First-principles data

crystal & symmetry & theory & result & lab value \\
\hline
orthorhombic FeAl (iron monoaluminide) & Imma & revTPSS & enthalpy of formation -0.26 eV/atom & FeAl (Pm-3m): formation enthalpy -51.04 kJ/mol (298 K) \\
tetragonal ThFeAsN & P4/nmm & r2SCAN & largest local moment 2.89 μB; magnetization 0.00 T; energy by which FM order is favored over the best competing order -326 meV per magnetic atom & - \\
monoclinic Na$_{15}$CaIn$_{4}$O$_{9}$F$_{11}$ & Pm & r2SCAN & cohesive energy E$_{c}$ 4.08 eV/atom & - \\
orthorhombic CuZnGaS$_{3}$(1 0 5) surface & I2$_{1}$2$_{1}$2$_{1}$ & r2SCAN & specific surface energy 0.58 J/m² & - \\